| Compound | Space group | System | Functional | Result |
|---|---|---|---|---|
| L12 Pt₃Sn | - | (111) surface plane, film thickness 6.9 Å | mTASK | N(E) within ~0.2 eV of EF 0.779 states/eV per atom |
| iridium germanide IrGe₄ | Ccce | (001) surface plane, film thickness 8.5 Å | HSEsol | work function φ 4.65 eV |